Calculations on the (331) surface of W7Mo24Zn in Fm-3m with r²SCAN yield a surface energy of 3.26 J m⁻².
With r²SCAN, we obtain for CdPt₄Pd₄(411) surface in I4/mmm, no. 139 a surface energy of 1.70 J m⁻².
Calculations on Sn₄CaSr₂₃O₃₂ in Cmmm, no. 65 with r2SCANh yield a heat of formation of -2.79 eV atom⁻¹.
With r2SCANh, we obtain for CrCu₁₆Ba₇O₁₆ in I4̄2m, no. 121 a cell volume per atom of 15.8 Å³/atom.